- ReZn₅Al [Immm, #71]: r²SCAN shear modulus μ 70 GPa, Young's modulus of elasticity 179 GPa
- ScTiPd₂ [Fm3̄m, #225]: r²SCAN maximum atomic magnetic moment μ_max 0.53 μ_B, μ_0M_s 0.00 T, magnitude of the spin polarization at the Fermi level 0.00 %, energetic preference for ferromagnetism over the lowest-lying alternative ordering -7 meV per magnetic atom
- RbIO3 [R3m]: an optimally tuned hybrid (PBE-based) tuned fraction of short-range exact exchange 27.7 %, quadratic spread of the Wannier function used to tune the functional 2.72 Å²
- ZnAu₂O₄ [I4₁/amd, #141]: the study of doping limits (r2SCAN, against HSE06's band edges) p-type dopability limit above the valence band edge 0.08 eV, n-type doping limit below the conduction band minimum 0.41 eV
- MgAlTaWN₄ [Pmn2₁, #31]: r²SCAN formation energy per atom -1.22 eV/atom
- WSi2 [C2/m], (041) surface: GGA-PBEsol surface formation energy 2.30 J m⁻²
- CsTiTe2 [R-3m], (10-14) surface: r2SCAN+rVV10 work function 2.81 eV
- Zr₃GeO₈ [P4̄3m, #215]: r²SCAN clamped-ion dielectric permittivity ε(∞) 4.85, lowest zone-centre optical mode frequency 147 1/cm, highest Γ-point phonon frequency including LO–TO splitting 767 1/cm
- Sm2O2(CO3) [C2/c], (31-2) surface: r²SCAN (remark: 4f levels left out) E_vac − E_VBM 5.82 eV
- Pd₇Te₂ [R3̄, #148]: LDA shear modulus μ 31 GPa, Young's modulus of elasticity 87 GPa
- SiBAsO₆ [C2, #5]: r²SCAN theoretical density 3.15 g/cc, E_compound − E_competing phases 30 meV atom⁻¹, cohesive energy (E_coh) 5.57 eV/atom
- CdIn₃₉Bi₃₉O [Pm, #6], (001) face: r2SCAN+rVV10 surface formation energy 0.31 J m⁻²
- Cr7Nb5O24 [Cmm2], (100) surface: r²SCAN work function 6.14 eV
- Ir₂W₃O₁₂ [Cmm2, #35]: r²SCAN net magnetization 0.00 μB/atom
- ScCo₇Ga₁₆ [C2/m, #12]: r²SCAN net magnetization 0.00 μB/atom
- La₂PdGa [Amm2, #38]: r²SCAN volume 26.8 Å³/atom
- H₂SiCO [Pnma, #62]: r2SCAN+rVV10 volume 9.7 Å³/atom
- Ir₂TiAl [P4/mmm, #123]: r²SCAN computed electronic band gap 0.00 eV
- TlBaSnNbO6 [F-43m]: r²SCAN net magnetization 0.00 μB/atom
- La₄NiO₈ [Cmmm, #65]: r2SCAN+U net magnetization 0.00 μB/atom
- LiCaLu₃₁O₄₆ [P1, #1], neutral Lu vacancy (V_Lu): r²SCAN vacancy-induced change in total magnetic moment 1 μ_B
- V₅Ni₂Ge [Pmm2, #25]: r²SCAN theoretical density 7.40 g/cc, E_compound − E_competing phases 65 meV atom⁻¹, cohesive energy (E_coh) 4.80 eV/atom, DOS(EF) 0.90 per eV per atom
- NaSr₂Th₂Os₆Si₆ [I4/mmm, #139]: r²SCAN formation energy per atom -0.65 eV/atom
- In2Se3 [Fddd]: r2SCAN+rVV10 net magnetization 0.00 μB/atom
- LiSr₄BiTe₃ [Pbcm, #57]: a fit to the RPA's screening (on r2SCAN's bands) screening parameter μ 1.13 Å⁻¹
- CdTi₅Nb₆O₂₆ [P2/m, #10], (001) face, on: cation: r²SCAN H₂O adsorption energy (ΔE_ads) at a cationic metal or metalloid center -0.77 eV, NH₃ adsorption energy (ΔE_ads) at a cationic metal or metalloid center -0.92 eV, ΔΔE_ads(H₂O − NH₃) at a metal/metalloid ion site 0.15 eV
- CsAlSnO₄ [P2₁, #4]: HSE06 computed electronic band gap 4.23 eV
- GaAl5Sb2As4 [P-4m2]: r2SCAN+rVV10 net magnetization 0.00 μB/atom
- Ca₃Pd₁₂Ag [Im3̄m, #229], (211) face: r²SCAN surface formation energy 1.32 J m⁻²
- Zr₄MoGe₃ [I4/mcm, #140], (100) face: LDA surface formation energy 2.25 J m⁻²
- Ca₄AlSi₃ [Imm2, #44]: GGA-PBEsol formation energy per atom -0.50 eV/atom
- Hf₃SnO₇ [P2₁/c, #14]: DD-r2SCANH with spin-orbit coupling lowest direct band-to-band transition energy minus band gap in DD-r2SCANH 0.24 eV